Cs2HfBr5I [I4mm, tetragonal] was studied in LAK, where its directionally averaged hole effective mass (harmonic mean) equals 1.070 m0.

Within HSE06, Cs2InBr5 [P4/mmm, tetragonal] (remark: doubtful) is found to have a directionally averaged hole effective mass (harmonic mean) of 1.323 m0.

Within rev-vdW-DF2, HfPt2Se5Te [Cm, monoclinic] (remark: doubtful: the gap is so narrow that the bands may be inverted) is found to have a directionally averaged hole effective mass (harmonic mean) of 0.727 m0.

Tl2PdF3Br [Amm2, orthorhombic] was studied in MS0 (remark: doubtful), where its directionally averaged hole effective mass (harmonic mean) equals 2.175 m0.

Within PBEsol+D3(BJ), LuAgS2 [I41md] (at 6 GPa) is found to have a directionally averaged hole effective mass (harmonic mean) of 0.439 m0.

ordered BaLaCuSe1.5S1.5 [Pm, monoclinic] ((001) plane strained biaxially by +4.5%, remaining dimensions unchanged) was studied in PBEsol (remark: doubtful), where its directionally averaged hole effective mass (harmonic mean) equals 2.228 m0.

AgAsF4 [Pmn2_1, orthorhombic] was studied in r2SCAN (remark: doubtful), where its directionally averaged hole effective mass (harmonic mean) equals 4.572 m0.

LuInSe2 [R3m] was studied in MGGAC, where its directionally averaged hole effective mass (harmonic mean) equals 0.270 m0.

Within r2SCAN+D3(BJ), HfSn3SSe7 [P3m1] is found to have a directionally averaged hole effective mass (harmonic mean) of 0.310 m0.

Within r2SCAN+rVV10, rhombohedral BiFeO3 [R3c] (+1.8% shear strain between [1-100] and [11-20]) (remark: doubtful) is found to have a directionally averaged hole effective mass (harmonic mean) of 3.394 m0.

Within HSE06+D3, C6H18BGaO [P21/c] (remark: doubtful) is found to have a directionally averaged hole effective mass (harmonic mean) of 4.329 m0.

germyl chloride (GeH3Cl) [Cmc2_1, orthorhombic] (at p = 1 GPa) was studied in MS0 (remark: doubtful), where its directionally averaged hole effective mass (harmonic mean) equals 1.371 m0.

carbon diselenide (CSe2) [P4_2/mnm, tetragonal] (at p = 2 GPa) was studied in HSE06+D3 (remark: doubtful), where its directionally averaged hole effective mass (harmonic mean) equals 0.610 m0.

Within TASK, NaC9H7O7 [P-1, triclinic] ([001] axis strained uniaxially by -1%) (remark: doubtful) is found to have a directionally averaged hole effective mass (harmonic mean) of 3.047 m0.

Within PBEsol, Ag4Zn2TiGeTe8 [C2, monoclinic] (remark: doubtful) is found to have a directionally averaged hole effective mass (harmonic mean) of 0.904 m0.

C2H6Zn [P21/c] was studied in r2SCAN+D3(BJ) (remark: doubtful), where its directionally averaged hole effective mass (harmonic mean) equals 1.850 m0.

BaTiO3 [I4/m] was studied in PBEsol, where its directionally averaged hole effective mass (harmonic mean) equals 2.159 m0.

Cs2TiF2Br2Cl2 [Fmmm] was studied in r2SCAN (remark: doubtful), where its directionally averaged hole effective mass (harmonic mean) equals 1.418 m0.

CdMnTe2 [Cm] (-1% biaxial strain in the (001) plane) was studied in PBEsol (remark: doubtful), where its directionally averaged hole effective mass (harmonic mean) equals 0.336 m0.

Mg2Hg3ZnS6 [P3m1] (at 2 GPa) was studied in mBJ, where its directionally averaged hole effective mass (harmonic mean) equals 0.576 m0.

Within PBEsol, AmCl2 [P21/c] (remark: doubtful) is found to have a directionally averaged hole effective mass (harmonic mean) of 3.414 m0.

Ba3ZrTi2O9 [Amm2] (+1% biaxial strain in the (001) plane, other dimensions held) was studied in LAK (remark: doubtful), where its directionally averaged hole effective mass (harmonic mean) equals 1.465 m0.

YZn2SbO6 [R3, rhombohedral] was studied in optB88-vdW (remark: doubtful), where its directionally averaged hole effective mass (harmonic mean) equals 3.772 m0.

Within mBJ, tungstic oxide (WO3) [P-42_1m, tetragonal] ([110]–[001] shear strain: +1.5%) (remark: doubtful) is found to have a directionally averaged hole effective mass (harmonic mean) of 1.777 m0.

Within r2SCAN, rhombohedral perovskite BiAlO3 ([11-20] axis strained uniaxially by +1.2%) (remark: doubtful) is found to have a directionally averaged hole effective mass (harmonic mean) of 1.780 m0.

Within GLLB-SC, ordered SrSe0.25Te0.75 [Cmmm, orthorhombic] ([100] axis strained uniaxially by -2.4%) is found to have a directionally averaged hole effective mass (harmonic mean) of 0.465 m0.

Within rVV10+U+SOC, Na3Ca3Sb2Bi [P-62m, hexagonal] is found to have a directionally averaged hole effective mass (harmonic mean) of 0.165 m0.

SiCl3 [R-3, rhombohedral] was studied in rev-vdW-DF2, where its directionally averaged hole effective mass (harmonic mean) equals 2.396 m0.

Within HSE06, Cs2CdAsH [P2_1/m, monoclinic] (remark: doubtful) is found to have a directionally averaged hole effective mass (harmonic mean) of 2.878 m0.

chalcopyrite copper aluminium diselenide [I-42d, tetragonal] ((100) biaxial strain, ε = -1.5%) was studied in LDA, where its directionally averaged hole effective mass (harmonic mean) equals 0.356 m0, its strain-induced change in total energy equals 2.521 meV atom⁻¹ and its average in-plane stress (tensile positive) equals -1.290 GPa.

Within SG4, Li2ZnBr2I2 [P1] (+1% uniaxial strain along [010]) is found to have a directionally averaged hole effective mass (harmonic mean) of 1.081 m0, a strain-induced change in total energy of 0.075 meV atom⁻¹ and an applied uniaxial stress (σ > 0 for tension) of 0.092 GPa.

Zn2PN3 [Cmc21] was studied in r2SCAN, where its directionally averaged hole effective mass (harmonic mean) equals 0.847 m0.